Within PBEsol, LiNbO3 (C2/m) (-1.6% uniaxial strain along [100]) is found to have a distance from Li to its farthest first-shell neighbor of 2.053 Å and an average transverse strain of 0.324 %.